Computed values

formula	symmetry	case	theory	remark	effective defect formation energy E_f,eff from the local Arrhenius slope of concentration at 300 °C, stoichiometric compound [eV]	apparent defect formation energy at 300 °C, 0.2 at.% excess Al [eV]	apparent defect formation energy at 300 °C, 0.2 at.% excess Cu [eV]
Cu2Al3	P-3m1	interstitial Cu, in an open site, not as a dumbbell, lowest such form found	r²SCAN + dilute-defect thermodynamics	not checked against measurements	0.41	0.56	0.32